First-principles data

We ran PBEsol on HSE06 geometries on a vacancy–Ca defect pair (V_O–Ca_Al) in alpha-Al2O3 (space group #167) (charge 0, spin 1/2, about C1 symmetry, nucleus: O with 4 Al at 1.87 to 1.98 Å, 3.28 Å from the atom with the most spin) and found that its ¹⁷O hyperfine coupling (Axx + Ayy + Azz)/3 is -36.9 MHz, its A_dip(¹⁷O) (A∥ = A_iso + 2A_dip) is -6.24 MHz, its ¹⁷O CQ is 2.10 MHz and its site spin magnetisation (Voronoi-cell integration) is 0.056 electrons. When Cl-covered GaAs(110) at a coverage of 3.0 Cl atoms/nm², starting from the clean surface (cell area 1.35 nm²) is calculated with r2SCAN+rVV10 (remark: a rebuilt layer, which a real surface needn't reach), the Q_Bader (mean) of added Cl bound to 1 Ga is -0.60 e and the mean Cl-Ga bond length for added Cl bonded to 1 Ga is 2.161 Å. When an O atom (bonded to 2 Ga and 1 Zn; 3.01 Å from the defect) at an O vacancy (charge +2; the missing O was bonded to 2 Ga and 1 Zn; nearest metals Zn at 1.9 Å, Ga at 2.5 Å, Ga at 2.8 Å, Ga at 2.8 Å and Ga at 3.2 Å) in amorphous Ga-Zn oxide (Ga:Zn = 2:1) is calculated with LAK on r2SCAN geometries (remark: such values missed their lab check; a learned potential made the glass), the NQCC C_Q for ¹⁷O is 5.34 MHz. We ran PBEsol on HSE06 geometries on a Zr–Zn defect pair (Zr_Al–Zn_Al) in wurtzite AlN (space group #186) (charge -1, spin 1/2, about Cs symmetry, nucleus: N with 3 Al at 1.86 to 1.87 Å and 1 Zr at 2.26 Å, 2.26 Å from the atom with the most spin) and found that its isotropic hyperfine parameter A_iso of ¹⁴N is -2.70 MHz, its ¹⁴N anisotropic hyperfine constant b (A∥ = a + 2b) is 1.29 MHz, its CQ(¹⁴N) is 0.26 MHz and its site spin magnetisation (Voronoi-cell integration) is 0.051 electrons. We ran ωB97M-V/SMD//B3LYP-D4 on the aqueous cleavage of the Si-N bond of SiF3-NHSiH3 (a cluster model of silicon nitride) by water (4 further explicit waters, in pure water, associative path) (remark: this method missed its lab check; in ωB97M-V/SMD it lies below a neighboring minimum, so is no barrier from that side) and found that its relative free energy of the second transition structure (H transfer) at 25 °C, with the sum of the isolated reactants set to zero is 7.4 kJ mol⁻¹. We ran B3LYP-D4/C-PCM on the second transition state in the aqueous cleavage of the Si-Ge bond of Si(GeH3)(OH)2-GeH3 (a cluster model of SiGe) by HF2⁻ (4 further explicit waters, etchant at 1 mol/L, associative path; at this point: Si-Ge breaks) and found that its Si–Ge_LG distance (LG: leaving group) is 3.009 Å and its modulus of the imaginary frequency ωi is 94 cm⁻¹. We ran HSE06 on r2SCAN+rVV10 geometries on polar orthorhombic (Pca21) HfO2 with Mg on 3.12% of the cation sites and compensating vacancies on 1.56% of the O sites (+2% biaxial strain relative to the polar phase's (001) plane, lowest-energy orientation for this phase, one Hf31MgO63 SQS cell) (remark: not checked against measurements) and found that its HOMO energy relative to the polar Pca2_1 film, anion-aligned is -0.01 eV and its lowest unoccupied level relative to that of the polar Pca21 film, aligned at the anions is 0.05 eV. When the reaction Ni* + 2 Cl* + 2 HNMe2(g) → Ni(NMe2)2(g) + 2 HCl(g) at the added Ni atom (originally bonded to 4 Cl) on NiCl2(10-14) with one added NiCl2 unit (1.44 nm² cell) is calculated with RPBE//r2SCAN+rVV10 (remark: r2SCAN+rVV10 missed its lab check on which materials etch; its electronic state is in doubt), the overall ΔE per removed atom is 1.61 eV. When the reaction Ru(C6H6)(tmm)(g) + 10 HCHO(g) → Ru(s) + 5 C2H2(g) + 10 CO(g) + 11 H2(g) (tmm: trimethylenemethane) is calculated with optB88-vdW//rev-vdW-DF2 (remark: this method missed its lab check, putting depositions too far uphill), the electronic contribution to the reaction energy is 13.63 eV, the ΔrG at 200 °C, pi = 1 bar for every gas is 1.40 eV, the ΔrG at 300 °C, pi = 1 bar for every gas is -0.66 eV and the ΔrG at 400 °C, pi = 1 bar for every gas is -2.74 eV. We ran DD-PBE0 on an interstitial N2 molecule in amorphous InGaZnO4 (cooled at 3 K/ps) (remark: a learned potential made the glass; not checked against measurements; a lower hop is often missed; one hop doesn't show how mobile it is) and found that its standard deviation of the lowest single-hop N2 migration barrier over void-adjacent sites in charge state 0 is 0.69 eV. We ran rev-vdW-DF2 on CH3O adsorbed on Rh(100) (A = 1.16 nm²) and found that its Ē_f per adsorbate (θ = 8.6 nm⁻², zero of energy: CH4(g), H2O(g), H2(g)) is 0.94 eV and its Ē_f per adsorbate (θ = 10.3 nm⁻², zero of energy: CH4(g), H2O(g), H2(g)) is 1.18 eV. When Be-doped SiGe (F-43m, 3.7×10²⁰ cm⁻³, 1.56% of Ge sites substituted) (non-SOC calculation, ordered alloy host at its undoped r2SCAN lattice constants, periodic neutral impurity array) is calculated with TASK on r2SCAN geometries (remark: the same calculation in HSE06 missed its lab check), the optical effective mass of the undoped host at the same hole concentration in the rigid-band approximation is 0.293 mₑ and the unscreened plasmon energy of the undoped host at matched hole density in the rigid-band approximation (RBA) is 1.86 eV. When an O atom (bonded to 1 In and 2 Ga; 3.25 Å from the defect) at an O vacancy holding one H (charge -1; as H on metal; the missing O was bonded to 1 In and 2 Ga; nearest metals Ga at 1.8 Å, In at 2.1 Å, Ga at 2.1 Å, Ga at 3.4 Å and Ga at 3.6 Å) in amorphous In-Ga oxide (In:Ga = 1:5) is calculated with r2SCAN meta-GGA (remark: not checked against measurements; a learned potential made the glass; metals trap two of the electrons, and in HSE06 such forms are almost never as stable as charge +1; without the cell's charged background, about 0.2 eV higher per unit of positive charge; with the core hole its sign may differ), the ΔEB(O 1s, initial state) with respect to the pristine-film O average is -0.56 eV and the initial-state oxygen 1s core-electron binding energy minus that of the same atom without the defect is 0.19 eV. When the gas-phase silylation TS for HfF4 + SiHCl3 → Hf(SiCl3)F3 + HF (on the singlet potential energy surface) is calculated with ωB97X-D3(BJ), the d(H–F) of the forming bond is 1.05 Å and the Mayer bond order (MBO) of the H–F bond being formed is 0.61. We ran r2SCAN meta-GGA on an O atom (bonded to 1 Ga and 2 Zn; 3.44 Å from the defect) at an O vacancy (charge 0; the missing O was bonded to 4 Zn; nearest metals Zn at 1.3 Å, Zn at 1.7 Å, Zn at 1.8 Å, Zn at 2.9 Å and Zn at 3.5 Å) in Ga-Zn-O in the amorphous phase (Ga:Zn at. ratio 1:5) (remark: not checked against measurements; a learned potential made the glass; with the core hole its sign may differ) and found that its ΔEB(O 1s, initial state) with respect to the pristine-film O average is -0.25 eV and its initial-state oxygen 1s core-electron binding energy minus that of the same atom without the defect is 0.03 eV. When one impact of a neutral 25 eV Ar atom on hydroxylated monoclinic HfO2(001), with 7.6 bridging OH per nm², after adding 7.6 HF per nm² (normal incidence, impact parameter 1.80 Å to H (0.1 Å above the top) and 0.96 Å to F (0.9 Å below the top), slab at 0 K) is calculated with r2SCAN molecular dynamics (remark: the total energy wasn't well conserved; one trajectory, not a mean), the maximum recoil energy of any O target atom is 1.70 eV, the maximum recoil energy of any Hf target atom is 1.05 eV, the maximum recoil energy of any H target atom is 0.85 eV and the maximum recoil energy of any F target atom is 9.00 eV. We ran TASK on an O vacancy with added N near the interface of amorphous HfO2 on amorphous SiO2 (model 2) (1.0 Å into the amorphous HfO2 from interface 1) (remark: one site in one model; shallow levels aren't counted; includes a wider rearrangement of the stack; a more oxidized form may be more stable) and found that its thermodynamically stable charge state with EF at the valence band maximum of amorphous HfO2 is 5 e and its stable charge state at the CBM of amorphous HfO2 is -1 e. When a C atom (bonded to O, and to Zr of the surface) of intact adsorbed CO on clean m-ZrO2(-111) (adsorbate coverage of 0.75 per nm²) is calculated with r2SCAN ΔSCF on r2SCAN+rVV10 geometries (remark: its lab check passed, but had no case like this; less sure, as electrons probably drifted into a level that the hole pulls down), the binding energy Eb of the carbon 1s level with respect to the vacuum level of the surface without adsorbates (calibrated to one measured line) is 293.74 eV. When vacancy-assisted diffusion of substitutional Mg on Nb sites in body-centered cubic Nb (path: the lowest for long-range travel) is calculated with DFT (PBEsol) (remark: a rival form or path lies close; this method missed its lab check), the ΔVm (> 0 if the migration barrier rises under compression) is -0.3 Å3. We ran r2SCAN on HSE06 geometries on a substitutional Au impurity at the Ti site in tetragonal SrTiO3 (space group #140) (charge 0, spin 1/2, about C1 symmetry, nucleus: O with 1 Ti at 1.95 Å, 1 Au at 1.99 Å and 3 Sr at 2.63 to 2.81 Å, 1.99 Å from the atom with the most spin) (remark: this charge is never the stable one; some of the distortion may be the host's own) and found that its ¹⁷O CQ is -7.88 MHz and its site spin magnetisation (Voronoi-cell integration) is 0.024 electrons. When an In atom (bonded to 6 O; 3.62 Å from the defect) at interstitial H (charge -1; as a hydroxyl; nearest metals Zn at 2.4 Å, Zn at 2.5 Å, Ga at 2.9 Å, Ga at 3.2 Å and In at 3.3 Å) in amorphous In-Ga-Zn oxide (In:Ga:Zn = 3:1:2) is calculated with HSE06 on r2SCAN geometries (remark: such values missed their lab check, which had only other elements; a learned potential made the glass; it may ionize in a larger cell; metals trap two of the electrons, and in HSE06 such forms are almost never as stable as charge +1; includes a lasting rearrangement of the glass; the sign means little, as η is near 1), the ¹¹⁵In quadrupole coupling C_Q (eQV_zz/h) is 58 MHz. When gaseous InF(OH)2 (name: fluorodihydroxoindium) is calculated with G0W0@ωB97X-D3(BJ)//ωB97X-D3(BJ) (remark: not checked against measurements), the binding energy of occupied level 2 counted down from the HOMO, degenerate levels counted once is 12.3 eV, the binding energy of occupied level 3 counted down from the HOMO, degenerate levels counted once is 12.5 eV, the binding energy of occupied level 4 counted down from the HOMO, degenerate levels counted once is 13.8 eV, the binding energy of occupied level 5 counted down from the HOMO, degenerate levels counted once is 15.0 eV, the binding energy of occupied level 6 counted down from the HOMO, degenerate levels counted once is 16.0 eV and the binding energy of occupied level 7 counted down from the HOMO, degenerate levels counted once is 17.2 eV. When an O atom (in CH2O; bonded to C, and to 2 Ir of the surface) of the adsorbed product of the step OMe* → H2C=O* + H* (earlier: OMe is adsorbed alone) on pristine iridium (111) substrate (adsorbate coverage of 0.98 per nm²) is calculated with RPBE ΔSCF on r2SCAN+rVV10 geometries (remark: the product may have lower forms), the O 1s core-level binding energy (CLBE, Fermi-level reference, aligned to one measured peak) is 530.60 eV. When the etch step (*Ge)SiH3 + *Ge-H → *Ge + *Ge + SiH4(g) (SiH4 leaving, with a neighbour's H; once the site has reacted with 2 H2) on H-terminated Si0.5Ge0.5(100)-(2×1) with one H per dimer atom (at the Si atom initially coordinated to three H at 1.48, 1.48 and 1.49 Å and one Ge at 2.39 Å, breaking the 2.39 Å bond, 1.22 nm² supercell) is calculated with r2SCAN+rVV10 (remark: this method missed its lab check on desorption; may include the relief of strain in an etched pit; one random arrangement of the alloy), the reaction energy (products separated) is 1.10 eV and the E_des of the gaseous product is 0.26 eV. When an ordered monolayer of the carboxylic acid C5H10O2 (R-COOH → RCOO* + ½ H2, R = butyl) on bare WC(0001), ending in W (grafting density 5.47 molecules/nm², 2 per simulation cell) is calculated with rev-vdW-DF2 (remark: this kind of calculation missed its lab check; a carboxylate has bent over, and binds through its carbon too), the z_max(molecules) − z_max(uncoated surface), excluding H atoms is 6.7 Å. When antipolar orthorhombic (Pbca) Hf0.75Zr0.25O2 with La on 6.25% of the cation sites and compensating vacancies on 1.56% of the O sites (stress-free, one quasi-random Hf23Zr7La2O63 cell) is calculated with r2SCAN+rVV10, the effective coordination number of lanthanum is 6.5, the mean bond length around La is 2.386 Å, the effective coordination number of hafnium is 6.7, the mean bond length around Hf is 2.132 Å, the effective coordination number of zirconium is 6.7 and the mean bond length around Zr is 2.149 Å. We ran r2SCAN meta-GGA on an O atom (bonded to 2 In and 2 Zn; 3.59 Å from the defect) at an O vacancy (charge +2; the missing O was bonded to 2 In and 1 Zn; nearest metals In at 1.7 Å, In at 2.4 Å, Zn at 2.8 Å, Ga at 3.1 Å and Zn at 3.5 Å) in amorphous In-Ga-Zn oxide (In:Ga:Zn = 2:1:2) (remark: such values missed their lab check; a learned potential made the glass; the sign means little, as η is near 1) and found that its NQCC C_Q for ¹⁷O is 2.92 MHz and its asymmetry ηQ of the quadrupole coupling tensor is 1. We ran DFT (PBEsol) on antisite disorder in ZrSi2 (space group Cmcm) (long-range order parameter 0.49, where 1 is ordered and 0 random) (remark: the lattice partly rebuilt itself on relaxing; a cell changed shape, which a film might not allow; not fully relaxed) and found that its closest Zr···Zr contact is 2.88 Å, its shortest Zr–Si distance is 2.54 Å and its closest Si···Si contact is 2.28 Å. When a single C adatom on bare InP(110) is calculated with r2SCAN+rVV10 (remark: this method missed its lab check on barriers; the adatom is only metastable, as it can enter the surface; a lower route may have been missed; a lower site may have been missed; the adatom is metastable, as it's lower once it enters or rearranges the surface; it may sink or react before it hops), the Ed (hopping, easiest direction) is 1.124 eV. We ran PBEsol on HSE06 geometries on Fe on Ge's site in diamond-cubic Ge (space group Fd-3m) (at the measured lattice, charge -2, spin 2, about D2d symmetry, nucleus: Ge with 4 Ge at 2.43 to 2.45 Å, 6.17 Å from the atom with the most spin, mean of 4 alike) (remark: another electronic state than HSE06's; the isotropic part lacks core polarization) and found that its ⁷³Ge Fermi contact hyperfine interaction is -3.15 MHz and its uniaxial part (A∥ − A_iso)/2 of the Ge-73 hyperfine tensor is -0.22 MHz. When wurtzite GaN with Zn on 12.5% of the cation sites and Ge on 12.5% of the cation sites (stress-free, one quasi-random Ga36Zn6Ge6N48 cell) is calculated with r2SCAN meta-GGA (remark: not checked against measurements), the static dielectric constant perpendicular to c at fixed strain is 10.14 and the clamped static relative permittivity along the c axis is 11.23. When a Cl atom (bonded to C of the surface) of reacted SiCl4 (split into Cl3Si (on O) and CH3Cl (with CH3 from the slab, with no bond to the surface)) on α-cristobalite SiO2(101) slab carrying 4.9 OCH3 per nm² of surface (adsorbate coverage of 0.61 per nm²) is calculated with HSE06 ΔSCF on r2SCAN+rVV10 geometries (remark: its lab check passed, but had no case like this; other products may be lower), the binding energy Eb of the chlorine 2p3/2 level with respect to the vacuum level of the surface without adsorbates (calibrated to one measured line) is 204.54 eV.